## wurtzite Al0.67Sc0.33N with Ca on 8.33% of the cation sites and Hf on 8.33% of the cation sites, stress-free, one quasi-random Al24Sc16Hf4Ca4N48 cell, single domain
hybrid DFT (HSE06) results
remark: not checked against measurements
piezoelectric constant e31: -0.74 C/m²
piezoelectric constant e15: -0.19 C/m²
piezoelectric constant e31,f of a clamped film: -3.56 C/m²

## polar orthorhombic (Pca21) HfO₂ with Si on 6.25% of the cation sites, (001) film, -3% biaxial strain, Hf₃₀Si₂O₆₄ SQS cell, single domain, axis 1 = long axis, axis 3 ∥ P (fluorite reference)
DFT-PBEsol results
remark: not checked against measurements
piezoelectric constant e31: -0.70 C/m²
piezoelectric constant e32: -1.57 C/m²
piezoelectric constant e15: 0.04 C/m²
piezoelectric constant e24: 0.86 C/m²

## Pca2₁ ZrO₂ with 6.25% Gd on cation sites, compensated by vacancies on 1.56% of O sites, (111) film, -1% biaxial strain, Zr₃₀Gd₂O₆₃ SQS cell, single domain, axis 1 = long axis, axis 3 ∥ P (fluorite reference)
DFT-PBEsol results
remark: not checked against measurements
piezoelectric constant e31: -0.20 C/m²
piezoelectric constant e32: -1.54 C/m²
piezoelectric constant e15: 0.01 C/m²
piezoelectric constant e24: 0.97 C/m²

## Hf₀.₅Zr₀.₅O₂ (polar orthorhombic, Pca2_1) co-doped with Y on 12.5% and Ge on 6.25% of cation sites, with charge-compensating vacancies on 3.12% of the O sublattice, 0 GPa, Hf₁₃Zr₁₃Y₄Ge₂O₆₂ quasirandom supercell, single configuration, single domain, 1-axis on the long axis, 3-axis on the polarization vector as defined from cubic fluorite
r2SCAN+rVV10 results
remark: not checked against measurements
piezoelectric constant e31: -0.63 C/m²
piezoelectric constant e32: -0.97 C/m²
piezoelectric constant e15: 0.06 C/m²
piezoelectric constant e24: 0.72 C/m²